Formula  Case  Functional  Remark  Change in work function on coating [eV]
adsorbate-free Au(111) surface  ordered monolayer of the phosphonic acid C11H25O3P (R-PO(OH)2 → RPO3H* + ½ H2, R = undecyl), areal density 4.58 nm⁻², 1-molecule supercell  BEEF-vdW on rev-vdW-DF2 geometries  this kind of calculation missed its lab check; such changes were mostly too negative; without the herringbone reconstruction  -0.87
adsorbate-free Cu(100) surface  ordered monolayer of the sulfonic acid C10H5F17O3S (R-SO3H → RSO3* + ½ H2, R = 1H,1H,2H,2H-perfluorodecyl), areal density 2.63 nm⁻², 1-molecule supercell  optB88-vdW on rev-vdW-DF2 geometries  this kind of calculation missed its lab check; such changes were mostly too negative; noisy by about 0.05 eV  0.11